Formula, Space group, System, Method, Phonon frequency at 50% of cumulative κ_lat (grain size 100 nm) [cm-1], Phonon frequency at 90% of cumulative κ_lat (grain size 100 nm) [cm-1]
CoK2Se2, No. 72, at a temperature of 300 K, r2SCAN+rVV10, 40, 96
GaTeF, No. 58, at a temperature of 300 K, r2SCAN+rVV10, 45, 96
CoRb2S2, No. 72, at a temperature of 300 K, r2SCAN+rVV10, 41, 121
YSc3B4O12, No. 2, at a temperature of 300 K, r²SCAN, 121, 267